With PBEsol ΔSCF on r2SCAN+rVV10 geometries, we obtain for an O atom (bonded to C and Si; accepting an H bond from O; one of 3 alike) of intact adsorbed Si(OEt)4 on amorphous InGaZnO4 surface with OH at an areal density of 6.9 nm⁻² (coverage 0.86 per nm²) (remark: not checked against measurements; one small patch, and a learned potential made the glass; the surface is metastable, as it has a lower form; partly dissociated, with a bond stretched by over 18%; a bond of the surface opens) an O 1s binding energy shift vs. O bound to C and Si in gaseous Si(OEt)4 of -1.45 eV.